Calculated properties

Calculations on the (11$\bar{2}$0) surface plane of Sc$_{5}$Te$_{3}$ in P6$_{3}$/mcm, No. 193 with r²SCAN+rVV10 yield a vacuum work function of 3.76 eV. Calculations on the (100) surface of C15 CaPt2 in Fd-3m with DFT-r2SCAN yield a vacuum work function of 3.49 eV. Calculations on the (10-12) surface of TmScIn in P63/mmc with DFT-r2SCAN yield a vacuum work function of 3.59 eV. Calculations on the (331) surface plane of face-centered cubic osmium with DFT-r2SCAN yield a vacuum work function of 4.76 eV. Experiment gives Os (hcp, P63/mmc) a work function of 5.93 eV. With r²SCAN+rVV10, we obtain for the (010) surface plane of PtPdSrAs$_{2}$ in P2$_{1}$/c, No. 14 a vacuum work function of 4.03 eV. With DFT-r2SCAN, we obtain for the (211) surface of HfMoTc2 in Fm-3m a vacuum work function of 3.82 eV. Calculations on the (114) surface plane of AlCo$_{4}$Mn$_{3}$ in I4/mmm, No. 139 with DFT-r2SCAN yield a vacuum work function of 4.52 eV. Calculations on the (331) surface plane of Tc$_{2}$VTi in Fm$\bar{3}$m, No. 225 with DFT-r2SCAN yield a vacuum work function of 4.17 eV. Calculations on the (20-21) surface of Ti6Ga2C in P-3m1 with DFT-r2SCAN yield a vacuum work function of 4.01 eV. Calculations on the (110) surface of Zr3TlN in Pm-3m with DFT-r2SCAN yield a vacuum work function of 3.09 eV. Calculations on the (041) surface of Hf2ZnN in Cmcm with r²SCAN+rVV10 yield a vacuum work function of 4.11 eV. With DFT-r2SCAN, we obtain for the (001) surface plane of InPt$_{5}$P in P4/mmm, No. 123 a vacuum work function of 5.55 eV.